{"compound": "V4O7", "space_group": "No. 2", "method": "r2SCAN+U", "electron density of states mass [m_e]": 2.5, "effective density of conduction states at 300 K [per cm³]": 1e+20, "distance to the next conduction band of its spin [eV]": 0.13, "distance to the conduction bottom of the other spin [eV]": 1.06, "hole mass [m_e]": 3.5, "hole density of states mass [m_e]": 2.0}
{"compound": "CsAlBr4", "space_group": "Pnma", "method": "r2SCAN+rVV10", "electron density of states mass [m_e]": 0.39, "effective density of conduction states at 300 K [per cm³]": 6e+18, "distance to the next conduction band [eV]": 0.37, "hole mass [m_e]": 3.7, "hole density of states mass [m_e]": 6.8, "effective density of valence states at 300 K [per cm³]": 4.5e+20}
{"compound": "Ra2CePdO6", "space_group": "No. 225", "method": "r2SCAN meta-GGA", "electron density of states mass [m_e]": 19, "effective density of conduction states at 300 K [per cm³]": 2.2e+21, "distance to the next conduction band [eV]": 0.00, "hole mass [m_e]": 3.7, "hole density of states mass [m_e]": 12, "effective density of valence states at 300 K [per cm³]": 1e+21}
{"compound": "C24H20Cl2N4", "space_group": "No. 2", "method": "r2SCAN+rVV10", "electron density of states mass [m_e]": 4.3, "effective density of conduction states at 300 K [per cm³]": 2.3e+20, "distance to the next conduction band [eV]": 0.05, "hole mass [m_e]": 2.3, "hole density of states mass [m_e]": 3.2, "effective density of valence states at 300 K [per cm³]": 1.5e+20}
{"compound": "Ba4Ga(CN2)N3", "space_group": "P21/c", "method": "r2SCAN meta-GGA", "electron density of states mass [m_e]": 2.0, "effective density of conduction states at 300 K [per cm³]": 7.4e+19, "distance to the next conduction band [eV]": 0.03, "hole mass [m_e]": 1.8, "hole density of states mass [m_e]": 2.3, "effective density of valence states at 300 K [per cm³]": 8.9e+19}
{"compound": "CsErMnCl6", "space_group": "No. 149", "method": "r2SCAN+U+rVV10", "electron density of states mass [m_e]": 8.0, "effective density of conduction states at 300 K [per cm³]": 5.7e+20, "distance to the next conduction band of its spin [eV]": 0.00, "distance to the conduction bottom of the other spin [eV]": 0.11, "hole mass [m_e]": 12, "hole density of states mass [m_e]": 9.9}
{"compound": "C6H11NO3S", "space_group": "C2", "method": "r2SCAN+rVV10", "electron density of states mass [m_e]": 3.1, "effective density of conduction states at 300 K [per cm³]": 1.3e+20, "distance to the next conduction band [eV]": 0.35, "hole mass [m_e]": 14, "hole density of states mass [m_e]": 8.3, "effective density of valence states at 300 K [per cm³]": 6e+20}
{"compound": "PrP5O14", "space_group": "No. 14", "method": "r2SCAN meta-GGA", "electron density of states mass [m_e]": 0.58, "effective density of conduction states at 300 K [per cm³]": 1.1e+19, "distance to the next conduction band [eV]": 0.30, "hole mass [m_e]": 25, "hole density of states mass [m_e]": 11, "effective density of valence states at 300 K [per cm³]": 9e+20}
{"compound": "Li4VCl6F", "space_group": "No. 160", "method": "r2SCAN+U", "electron density of states mass [m_e]": 3.6, "effective density of conduction states at 300 K [per cm³]": 1.7e+20, "distance to the next conduction band of its spin [eV]": 1.42, "distance to the conduction bottom of the other spin [eV]": 1.21, "hole mass [m_e]": 5.0, "hole density of states mass [m_e]": 5.3}
{"compound": "KCePo2", "space_group": "No. 166", "method": "r2SCAN+rVV10", "electron density of states mass [m_e]": 22, "effective density of conduction states at 300 K [per cm³]": 2.6e+21, "distance to the next conduction band of its spin [eV]": 0.00, "hole density of states mass [m_e]": 28, "effective density of valence states at 300 K [per cm³]": 3.7e+21, "distance to the next valence band of its spin [eV]": 0.49}
{"compound": "Li4NiGeO6", "space_group": "No. 5", "method": "r2SCAN+U", "electron density of states mass [m_e]": 4.4, "effective density of conduction states at 300 K [per cm³]": 2.3e+20, "distance to the next conduction band [eV]": 0.19, "hole mass [m_e]": 2.5, "hole density of states mass [m_e]": 3.6, "effective density of valence states at 300 K [per cm³]": 1.7e+20}
{"compound": "Ag5GeO4", "space_group": "No. 14", "method": "r2SCAN meta-GGA", "electron density of states mass [m_e]": 1.3, "effective density of conduction states at 300 K [per cm³]": 3.6e+19, "distance to the next conduction band [eV]": 0.00, "hole mass [m_e]": 2.4, "hole density of states mass [m_e]": 3.0, "effective density of valence states at 300 K [per cm³]": 1.3e+20}
{"compound": "ordered NaSn0.5Si0.5S2", "space_group": "No. 31", "method": "r2SCAN+rVV10", "electron density of states mass [m_e]": 0.58, "effective density of conduction states at 300 K [per cm³]": 1.1e+19, "distance to the next conduction band [eV]": 0.77, "hole mass [m_e]": 0.58, "hole density of states mass [m_e]": 3.1, "effective density of valence states at 300 K [per cm³]": 1.4e+20}
{"compound": "ordered ZrI0.5Br2.5", "space_group": "No. 38", "method": "r2SCAN+rVV10", "electron density of states mass [m_e]": 2.9, "effective density of conduction states at 300 K [per cm³]": 1.2e+20, "distance to the next conduction band [eV]": 0.22, "hole mass [m_e]": 0.29, "hole density of states mass [m_e]": 3.1, "effective density of valence states at 300 K [per cm³]": 1.4e+20}
{"compound": "Rb5O2Cl", "space_group": "No. 140", "method": "r2SCAN+rVV10", "electron density of states mass [m_e]": 0.41, "effective density of conduction states at 300 K [per cm³]": 6.6e+18, "distance to the next conduction band [eV]": 1.12, "hole mass [m_e]": 5.8, "hole density of states mass [m_e]": 12, "effective density of valence states at 300 K [per cm³]": 9.9e+20}
{"compound": "hambergite (Be2(BO3)(OH))", "method": "r2SCAN meta-GGA", "electron density of states mass [m_e]": 0.56, "effective density of conduction states at 300 K [per cm³]": 1e+19, "distance to the next conduction band [eV]": 0.85, "hole mass [m_e]": 3.3, "hole density of states mass [m_e]": 3.4, "effective density of valence states at 300 K [per cm³]": 1.6e+20}
{"compound": "BaCeAuSe3", "space_group": "Cmcm", "method": "r2SCAN+rVV10", "electron density of states mass [m_e]": 1.7, "effective density of conduction states at 300 K [per cm³]": 5.6e+19, "distance to the next conduction band of its spin [eV]": 0.00, "hole density of states mass [m_e]": 31, "effective density of valence states at 300 K [per cm³]": 4.3e+21, "distance to the next valence band of its spin [eV]": 0.00}
{"compound": "GaP", "space_group": "No. 136", "method": "r2SCAN meta-GGA", "electron density of states mass [m_e]": 0.45, "effective density of conduction states at 300 K [per cm³]": 7.5e+18, "distance to the next conduction band [eV]": 0.00, "hole mass [m_e]": 0.61, "hole density of states mass [m_e]": 1.3, "effective density of valence states at 300 K [per cm³]": 3.7e+19, "measured": "GaP (F-43m): hole mass = 0.5 m_e (298 K)"}
{"compound": "Ca3SnSe4", "space_group": "No. 65", "method": "r2SCAN+rVV10", "electron density of states mass [m_e]": 0.66, "effective density of conduction states at 300 K [per cm³]": 1.3e+19, "distance to the next conduction band [eV]": 0.02, "hole mass [m_e]": 0.87, "hole density of states mass [m_e]": 2.0, "effective density of valence states at 300 K [per cm³]": 7.2e+19}
{"compound": "triple perovskite Ba3CoNb2O9", "method": "r2SCAN+U", "electron density of states mass [m_e]": 0.84, "effective density of conduction states at 300 K [per cm³]": 1.9e+19, "distance to the next conduction band of its spin [eV]": 0.41, "hole mass [m_e]": 6.9, "hole density of states mass [m_e]": 8.4, "effective density of valence states at 300 K [per cm³]": 6.1e+20}
{"compound": "Ca2PbTeO6", "space_group": "No. 146", "method": "r2SCAN meta-GGA", "electron density of states mass [m_e]": 1.3, "effective density of conduction states at 300 K [per cm³]": 3.7e+19, "distance to the next conduction band [eV]": 1.38, "hole mass [m_e]": 3.5, "hole density of states mass [m_e]": 10, "effective density of valence states at 300 K [per cm³]": 8.4e+20}
{"compound": "Cs2BaCeO4", "space_group": "P2/m", "method": "r2SCAN meta-GGA", "electron density of states mass [m_e]": 21, "effective density of conduction states at 300 K [per cm³]": 2.4e+21, "distance to the next conduction band [eV]": 0.02, "hole mass [m_e]": 1.7, "hole density of states mass [m_e]": 4.0, "effective density of valence states at 300 K [per cm³]": 2e+20}
{"compound": "LiTlMoF6", "space_group": "No. 5", "method": "r2SCAN+U", "electron density of states mass [m_e]": 10, "effective density of conduction states at 300 K [per cm³]": 8.1e+20, "distance to the next conduction band of its spin [eV]": 2.32, "distance to the conduction bottom of the other spin [eV]": 1.10, "hole mass [m_e]": 6.5, "hole density of states mass [m_e]": 8.7}
{"compound": "C11H9FN2O5", "space_group": "P-1", "method": "r2SCAN+rVV10", "electron density of states mass [m_e]": 6.9, "effective density of conduction states at 300 K [per cm³]": 4.5e+20, "distance to the next conduction band [eV]": 0.02, "hole mass [m_e]": 12, "hole density of states mass [m_e]": 14, "effective density of valence states at 300 K [per cm³]": 1.4e+21}
{"compound": "ordered PbZr0.5Ti0.5O3", "space_group": "No. 160", "method": "r2SCAN meta-GGA", "electron density of states mass [m_e]": 3.8, "effective density of conduction states at 300 K [per cm³]": 1.9e+20, "distance to the next conduction band [eV]": 0.00, "hole mass [m_e]": 0.71, "hole density of states mass [m_e]": 1.8, "effective density of valence states at 300 K [per cm³]": 6.3e+19}
{"compound": "KGdHgS3", "space_group": "No. 63", "method": "r2SCAN+rVV10", "electron density of states mass [m_e]": 0.36, "effective density of conduction states at 300 K [per cm³]": 5.4e+18, "distance to the next conduction band of its spin [eV]": 0.56, "hole mass [m_e]": 1.2, "hole density of states mass [m_e]": 1.6, "effective density of valence states at 300 K [per cm³]": 5.3e+19}
{"compound": "C26H20N4O18Tb2", "space_group": "No. 2", "method": "r2SCAN+rVV10", "electron density of states mass [m_e]": 6.5, "effective density of conduction states at 300 K [per cm³]": 4.2e+20, "distance to the next conduction band [eV]": 0.00, "hole mass [m_e]": 32, "hole density of states mass [m_e]": 16, "effective density of valence states at 300 K [per cm³]": 1.6e+21}
{"compound": "Rb2AcPuS4", "space_group": "No. 10", "method": "r2SCAN+rVV10", "electron density of states mass [m_e]": 5.5, "effective density of conduction states at 300 K [per cm³]": 3.2e+20, "distance to the next conduction band of its spin [eV]": 0.15, "distance to the conduction bottom of the other spin [eV]": 0.88, "hole mass [m_e]": 4.9, "hole density of states mass [m_e]": 2.9}
{"compound": "BaY2NiO5", "space_group": "No. 71", "method": "r2SCAN+U", "electron density of states mass [m_e]": 0.79, "effective density of conduction states at 300 K [per cm³]": 1.8e+19, "distance to the next conduction band of its spin [eV]": 0.72, "hole mass [m_e]": 1.6, "hole density of states mass [m_e]": 2.5, "effective density of valence states at 300 K [per cm³]": 1e+20}
{"compound": "SrCaCuO3", "space_group": "No. 12", "method": "r2SCAN meta-GGA", "electron density of states mass [m_e]": 4.9, "effective density of conduction states at 300 K [per cm³]": 2.7e+20, "distance to the next conduction band of its spin [eV]": 0.02, "hole mass [m_e]": 0.82, "hole density of states mass [m_e]": 3.4, "effective density of valence states at 300 K [per cm³]": 1.6e+20}
{"compound": "C8H20N10Ni", "space_group": "P21/c", "method": "r2SCAN+rVV10", "electron density of states mass [m_e]": 25, "effective density of conduction states at 300 K [per cm³]": 3.2e+21, "distance to the next conduction band [eV]": 0.00, "hole mass [m_e]": 14, "hole density of states mass [m_e]": 11, "effective density of valence states at 300 K [per cm³]": 9.1e+20}
{"compound": "NaPr2IrO6", "space_group": "P21/c", "method": "r2SCAN meta-GGA", "electron density of states mass [m_e]": 6.7, "effective density of conduction states at 300 K [per cm³]": 4.3e+20, "distance to the next conduction band of its spin [eV]": 0.00, "hole mass [m_e]": 12, "hole density of states mass [m_e]": 8.3, "effective density of valence states at 300 K [per cm³]": 6e+20}